First-principles data

Within HSE06, ZnCu$_2$SiS$_4$ (Pc, monoclinic) (-1.5% [100] uniaxial strain, lateral dimensions fixed) is found to have an average nearest-neighbor distance of 2.195 Å, a minimum first-shell distance around Cu of 2.290 Å and a largest Cu–ligand distance in the first coordination shell of 2.361 Å.